Formula & Case & Functional & Remark & E$_{ads}$ of the molecule (negative = bound) [eV] \\
\hline
clean (001) surface of C54-type TiSi$_{2}$ & MoO2Cl2 adsorbed on a full inhibitor layer of ethanol (bound by EtOH → C2H5O* + H*; 5.1 per nm²), slab cell with a surface area of 1.57 nm² & rev-vdW-DF2//r²SCAN+rVV10 & not checked against measurements; it binds more strongly between the inhibitors; the slab has a lower form & -0.54 \\